Q: What does r2SCAN+rVV10 give for MgAl6TcSi16O40(O2)4 (space group P1) (remark: the magnetic order is undecided)?
A: The largest atomic magnetic moment is 1.63 Bohr magnetons, the spontaneous magnetization is 0.04 T and the FM stabilisation energy against the most favourable competing order is 0.0 meV per magnetic atom.